Computed values

When a C atom (bonded to N and 5 Ta of the surface) of reacted CF (split into C (on N and Ta) and F (on Ta)) on distorted form of the adsorbate-free c-TaN(100) surface (adsorbed at an areal density of 0.65/nm²) is calculated with r²SCAN+rVV10 (remark: the thin slab distorts; the surface is metastable, as it has a lower form; other products may be lower), the C–N bond length to the surface is 1.38 angstrom, the length of the shortest bond from carbon to surface tantalum is 2.16 angstrom, the longest C–Ta bond length to the surface is 2.75 angstrom and the vertical offset Δz from the highest non-H atom of the pre-adsorption surface is 0.2 angstrom. When a C atom (bonded to N and 2 C; one of 2 alike) of intact adsorbed benzotriazole on p(2×2) asymmetric-dimer reconstruction of clean Ge(100) (adsorbed at an areal density of 0.78/nm²) is calculated with r²SCAN+rVV10, the internuclear distance of the carbon-nitrogen bond is 1.37 angstrom, the C–C bond length is 1.40 angstrom and the vertical offset Δz from the highest non-H atom of the pre-adsorption surface is 2.2 angstrom.